DFT results

* aminated monoclinic HfO2(001), with 3.8 bridging NH2 and 3.8 bridging OH per nm², Cl atom (bonded to Hf, and to Hf of the surface; accepting an H bond from N; one of 2 alike) of intact adsorbed HfCl4, coverage 0.95 per nm²: r2SCAN ΔSCF on r2SCAN+rVV10 geometries (remark: not checked against measurements; the surface is metastable, as it has a lower form) Cl 2p3/2 XPS chemical shift referenced to the Cl atom bonded to Hf in the free HfCl₄ molecule -3.00 eV, ΔBE_initial(Cl 2p3/2) vs. Cl bonded to Hf in HfCl₄(g) -1.69 eV, Cl 2p3/2 BE shift due to final-state effects, referenced to Cl bound to Hf in HfCl₄ vapor -1.31 eV
* bare Ir(111) slab, Cl atom (bonded to W, and to Ir of the surface; Cl-W 2.55 Å, Cl-surface Ir 2.40 Å; one of 2 alike) of intact adsorbed WCl5, coverage 0.98 per nm²: PBEsol ΔSCF on r2SCAN+rVV10 geometries (remark: not checked against measurements) Cl 2p3/2 binding energy shift relative to Cl bonded to H in gas-phase HCl (work function of the adsorbate-free surface added) -3.43 eV
* silicon (100) surface (2×1) whose dimers each carry one hydrogen atom and one NH₂ group, with all the groups on the same side of the row, Cl atom (bonded to Si; Cl-Si 2.13 Å) of intact adsorbed SiCl4, coverage 0.85 per nm²: r2SCAN ΔSCF on r2SCAN+rVV10 geometries (remark: not checked against measurements) Cl 2p3/2 XPS chemical shift referenced to the Cl atom bonded to Si in the free SiCl₄ molecule -3.56 eV, ΔBE_initial(Cl 2p3/2) vs. Cl bonded to Si in SiCl₄(g) -2.14 eV, Cl 2p3/2 BE shift due to final-state effects, referenced to Cl bound to Si in SiCl₄ vapor -1.42 eV
* clean (110) surface of In₀.₅Ga₀.₅As, Cl atom (bonded to Hf, and to In of the surface) of intact adsorbed HfCl4, coverage 0.69 per nm²: HSE06 ΔSCF on r2SCAN+rVV10 geometries (remark: not checked against measurements; the alloy is an ordered stand-in) Cl 2p3/2 XPS chemical shift referenced to the Cl atom bonded to Hf in the free HfCl₄ molecule -1.89 eV
* bare Rh(111) slab, Cl atom (bonded to Ta) of intact adsorbed TaCl5, coverage 1.01 per nm²: RPBE ΔSCF on r2SCAN+rVV10 geometries (remark: not checked against measurements; a charge-transfer final state, so the main line may lie higher) ΔE_B(Cl 2p3/2) + Φ(adsorbate-free surface), relative to the average over 5 Cl bonded to Ta in gaseous TaCl₅ -3.07 eV
* (3NH₂ + NH₃)/AlN(0001) with one adsorbate on each top-layer Al, Cl atom (in ClF, which has no bond to the surface; bonded to F; accepting 2 H bonds from N) of reacted ClF3 (split into ClF2 (with no bond to the surface) and F (on H)), coverage 1.00 per nm²: r2SCAN ΔSCF on r2SCAN+rVV10 geometries (remark: not checked against measurements; the slab has an unscreened polarization field; other products may be lower; less sure, as electrons probably drifted into a level that the hole pulls down) XPS chemical shift of Cl 2p3/2 vs. Cl bonded to 3 F in ClF₃(g) -8.45 eV, Cl 2p3/2 BE shift due to final-state effects, referenced to Cl with 3 bonded F neighbors in ClF₃ vapor -1.72 eV
* Ru(0001)-(2×2) with 0.25 ML of O in hcp sites, Cl atom (bonded to Nb, and to 2 Ru of the surface) of intact adsorbed NbCl5, coverage 0.99 per nm²: RPBE ΔSCF on r2SCAN+rVV10 geometries (remark: not checked against measurements) ΔE_B(Cl 2p3/2) + Φ(adsorbate-free surface), relative to the average over 5 Cl bonded to Nb in gaseous NbCl₅ -1.91 eV
* unfunctionalized (0001) face of hexagonal La₂O₃, Cl atom (bonded to 3 La of the surface) of reacted Si2Cl6 (split into Cl4Si2 (on La and O) and 2 × Cl (on La)), coverage 0.83 per nm²: r2SCAN ΔSCF on r2SCAN+rVV10 geometries (remark: not checked against measurements; other products may be lower; a little less sure, as it converged slowly) Cl 2p3/2 XPS chemical shift referenced to the Cl atom bonded to Si in the free Si₂Cl₆ molecule -4.03 eV, Cl 2p3/2 BE shift due to final-state effects, referenced to Cl bound to Si in Si₂Cl₆ vapor -1.43 eV
* adsorbate-free wurtzite-type ZnO(101̄0), Cl atom (bonded to 2 Zn of the surface) of reacted SiMe3Cl (split into C3H9Si (on O) and Cl (on Zn)), coverage 0.75 per nm²: HSE06 ΔSCF on r2SCAN+rVV10 geometries (remark: not checked against measurements; other products may be lower) Cl 2p3/2 core-electron binding energy (CEBE) shift referenced to Cl attached to Si in an isolated Si(CH3)3Cl molecule -1.60 eV
* bare bixbyite In2O3(111), Cl atom (bonded to Hf; one of 3 alike) of intact adsorbed HfCl4, coverage 0.56 per nm²: HSE06 ΔSCF on r2SCAN+rVV10 geometries (remark: not checked against measurements; partly dissociated, with a bond stretched by over 18%; at best metastable, as a reacted form is lower) Cl 2p3/2 XPS chemical shift referenced to the Cl atom bonded to Hf in the free HfCl₄ molecule -2.33 eV
* bare Ta(110) slab, Cl atom (bonded to 3 Ta of the surface) of reacted AlMe2Cl (split into C2H5Al (on Ta), H (on Ta) and Cl (on Ta)), coverage 0.81 per nm²: r2SCAN ΔSCF on r2SCAN+rVV10 geometries (remark: not checked against measurements; other products may be lower) core-level Cl 2p3/2 binding-energy shift (relative to Cl bonded to Al in gaseous AlMe2Cl, after adding the adsorbate-free surface's work function) -0.72 eV, initial-state part of the Cl 2p3/2 shift (relative to Cl bonded to Al in gaseous AlMe2Cl, after adding the adsorbate-free surface's work function) 2.53 eV, final-state (screening) part of the Cl 2p3/2 shift (relative to Cl bonded to Al in gaseous AlMe2Cl, after adding the adsorbate-free surface's work function) -3.25 eV
* hydroxylated monoclinic ZrO₂(1̄11) surface (4.5 bridging OH/nm²), Cl atom (bonded to Ta, and to Zr of the surface) of intact adsorbed TaCl5, coverage 0.75 per nm²: PBEsol ΔSCF on r2SCAN+rVV10 geometries (remark: not checked against measurements; a bond of the surface opens) E_B(Cl 2p3/2) minus mean E_B of the 5 Cl bonded to Ta in gaseous TaCl₅ -2.53 eV
* bare W(110) slab, Cl atom (bonded to 3 W of the surface; one of 4 alike) of reacted SnCl4 (split into Sn (on W) and 4 × Cl (on W)), coverage 0.88 per nm²: r2SCAN ΔSCF on r2SCAN+rVV10 geometries (remark: not checked against measurements; other products may be lower) Cl 2p3/2 binding energy shift relative to Cl bonded to Sn in gas-phase SnCl₄ (work function of the adsorbate-free surface added) -1.79 eV, Cl 2p3/2 BE shift, initial-state part (adsorbate-free surface WF added, reference: Cl bonded to Sn in gas-phase SnCl₄) 1.03 eV, electronic relaxation part of the work-function-corrected chlorine 2p3/2 XPS shift vs. Cl attached to Sn in SnCl₄ vapour (Φ of the adsorbate-free surface added) -2.82 eV
* clean (100) surface of MgO, Cl atom (in Cl3Ti; bonded to Ti, and to Mg of the surface) of the adsorbed product of the step TiCl4 → TiCl3* + Cl*, coverage 0.71 per nm²: r2SCAN ΔSCF on r2SCAN+rVV10 geometries (remark: not checked against measurements; the product may have lower forms) Cl 2p3/2 XPS chemical shift referenced to the Cl atom bonded to Ti in the free TiCl₄ molecule -3.50 eV, ΔBE_initial(Cl 2p3/2) vs. Cl bonded to Ti in TiCl₄(g) -2.67 eV, Cl 2p3/2 BE shift due to final-state effects, referenced to Cl bound to Ti in TiCl₄ vapor -0.83 eV
* pristine β-Si₃N₄(101̄0), Cl atom (bonded to Hf; one of 2 alike) of intact adsorbed HfCl4, coverage 0.76 per nm²: HSE06 ΔSCF on r2SCAN+rVV10 geometries (remark: not checked against measurements; partly dissociated, with a bond stretched by over 18%; at best metastable, as a reacted form is lower) Cl 2p3/2 XPS chemical shift referenced to the Cl atom bonded to Hf in the free HfCl₄ molecule -1.03 eV
* Ge(100)-p(2×2) (clean, buckled dimers), Cl atom (in Cl5Si2; bonded to Si; Cl-Si 2.07 Å; one of 4 alike) of reacted Si2Cl6 (split into Cl5Si2 (on Ge) and Cl (on Ge)), coverage 0.78 per nm²: HSE06 ΔSCF on r2SCAN+rVV10 geometries (remark: not checked against measurements; other products may be lower) Cl 2p3/2 XPS chemical shift referenced to the Cl atom bonded to Si in the free Si₂Cl₆ molecule -1.99 eV